| formula | case | theory | remark | result |
|---|---|---|---|---|
| MoCl$_{5}$ on the bare copper (111) surface | undissociated, 1.14 molecules/nm² | r²SCAN+rVV10 in VASP | this method missed its lab check; may be in another magnetic state | adsorption energy, negative when adsorption is favourable -3.84 eV |
| Si(OH)(OtBu)3 adsorbed on hydroxylated α-Al2O3(0001), with 15.3 bridging OH per nm² | undissociated, 0.73 molecules/nm² | RPBE-D3//r²SCAN+rVV10 | not checked against measurements | adsorption energy, negative when adsorption is favourable -1.51 eV |
| adsorbed SF$_{6}$ on clean MgO(100) | undissociated, 0.71 molecules/nm² | rev-vdW-DF2//r²SCAN+rVV10 | not checked against measurements | adsorption energy, negative when adsorption is favourable -0.17 eV |
| H* on clean rutile SnO$_{2}$(110) | surface coverage 0.78 /nm² | rev-vdW-DF2//r²SCAN+rVV10 | not checked against measurements; a self-trapped state could be lower; the gap nearly closes, so it's sensitive to the cell and method; depends on the slab's thickness | adsorption energy, negative when adsorption is favourable -3.90 eV; adsorption energy relative to ½ H$_{2}$ -1.47 eV |
| 3-hexyne adsorbed on amorphous Si3N4 with 4.3 NH2 and 4.3 NH per nm² | undissociated, 0.86 molecules/nm² | rev-vdW-DF2//r²SCAN+rVV10 | not checked against measurements; one small patch, and a learned potential made the glass; the surface is metastable, as it has a lower form; at best metastable, as a reacted form is lower in r2SCAN+rVV10 | adsorption energy, negative when adsorption is favourable -0.69 eV |
| BCl3 adsorbed on hydroxylated monoclinic ZrO2(-111), with 4.5 bridging OH per nm² | coverage 0.75 per nm², intact | HSE06-D3//r²SCAN+rVV10 | not checked against measurements; a bond of the surface opens | adsorption energy, negative when adsorption is favourable -2.87 eV |
| NiCp2 adsorbed on bare anatase TiO2(101) | undissociated, 0.86 molecules/nm² | rev-vdW-DF2//r²SCAN+rVV10 | not checked against measurements; the gap nearly closes, so it's sensitive to the cell and method | adsorption energy, negative when adsorption is favourable -0.66 eV |
| atomic N adsorbed on AlN(0001) where three quarters of the top Al atoms bear NH$_{2}$ and one quarter bear NH$_{3}$ | surface coverage 1.00 /nm² | RPBE-D3//r²SCAN+rVV10 | not checked against measurements; the slab has an unscreened polarization field; at best metastable, as a reacted form is lower in r2SCAN+rVV10 | adsorption energy, negative when adsorption is favourable -1.17 eV; adsorption energy relative to ½ N$_{2}$ 3.88 eV |
| B$_{2}$H$_{6}$ on α-cristobalite SiO$_{2}$(101) with 2.4 trimethylsiloxy and 2.4 OH groups per nm² | undissociated, 0.61 molecules/nm² | ωB97M-V//r²SCAN+rVV10 | not checked against measurements; one of several forms of this termination | adsorption energy, negative when adsorption is favourable -0.38 eV |
| N$_2$H$_4$ adsorbed on (0001)-oriented ruthenium after prior adsorption of 1.9 C₅H₅ groups per nm² | 1.59 nm² cell | optB88-vdW//rev-vdW-DF2 | the same calculation in rev-vdW-DF2 missed its lab check on clean surfaces | surface binding energy of the adsorbate, E$_{b}$ (negative if bound) -1.23 eV |
| CH$_{4}$ on an amorphous HfO$_{2}$ film surface with [OH] = 6.7 nm⁻² | undissociated, 0.84 molecules/nm² | RPBE-D3//r²SCAN+rVV10 | not checked against measurements; one small patch, and a learned potential made the glass | adsorption energy, negative when adsorption is favourable -0.33 eV |
| SiHCl3 adsorbed on Rh(211) | - | rev-vdW-DF2 | this method missed its lab check; some starts fell apart, so it may be short-lived | surface binding energy of the adsorbate, E$_{b}$ (negative if bound) -0.93 eV; formation energy E$_{f}$ with respect to gaseous HCl, SiH$_{4}$ and H$_{2}$ -3.35 eV |